| Compound | Space group | Functional | E$_{form}$ [eV atom⁻¹] |
|---|---|---|---|
| Hf$_{3}$N$_{4}$ | C2/m | DFT-r2SCAN | -1.87 |